Calculated properties

We ran RPBE//rev-vdW-DF2 on Si2H6* → SiH3SiH2* + H* on Mo(110) already carrying 8.9 × 10¹⁴ Cl adatoms/cm² (periodic surface cell of 1.12 square nanometres) (remark: an adsorbed state may be short-lived; the layer rearranges into a higher form than its reference, and a lower one may exist; the barrier may be far too high, as the top wasn't joined to the reactant; getting through the layer probably has a higher barrier; no saddle, as the path falls straight to the products; the reactant is unbound in this method, so this means little) and found that its ΔE_max of the proposed path vs. adsorbed reactant is 1.48 eV.